{"compound": "gas-phase reaction RuCp2 + H2 → RuCpH + CpH", "method": "transition-state theory on PBE0-D3(BJ)", "remark": "not checked against measurements; the saddle lies below the separated products; oxidative addition wasn't searched", "log10 of the rate per molecule in s⁻¹ under 100 Pa of the co-reactant (200 °C)": -27.5, "log10 of the rate per molecule in s⁻¹ under 100 Pa of the co-reactant (300 °C)": -20.7, "log10 of the rate per molecule in s⁻¹ under 100 Pa of the co-reactant (400 °C)": -16.0}
{"compound": "gas-phase reaction AlMe2(OiPr) + H2O → AlMe2(OH) + iPrOH", "method": "transition-state theory on PBE0-D3(BJ)", "remark": "not checked against measurements; the saddle lies below the separated products; the reactants first form a complex; the barrier from the reactants' complex may be much higher", "log10 of the rate per molecule in s⁻¹ under 100 Pa of the co-reactant (400 °C)": 6.5}
{"compound": "gas-phase reaction Y(MeCp)3 + HF → Y(MeCp)2F + MeCpH", "method": "transition-state theory on PBE0-D3(BJ)//ωB97M-V", "remark": "not checked against measurements; the reactants first form a complex; the barrier from the reactants' complex may be much higher; at the collision or kT/h limit", "log10 of the rate per molecule in s⁻¹ under 100 Pa of the co-reactant (200 °C)": 6.9}
{"compound": "the gas-phase reaction Hf(MeCp)2Me(OMe) + HF → Hf(MeCp)2F(OMe) + CH4", "method": "transition-state theory on r²SCAN-D4//PBE0-D3(BJ)", "remark": "not checked against measurements; the barrier from the reactants' complex may be much higher", "log10 of the rate per molecule in s⁻¹ under 100 Pa of the co-reactant (200 °C)": 2.6, "log10 of the rate per molecule in s⁻¹ under 100 Pa of the co-reactant (300 °C)": 2.6, "log10 of the rate per molecule in s⁻¹ under 100 Pa of the co-reactant (400 °C)": 2.5}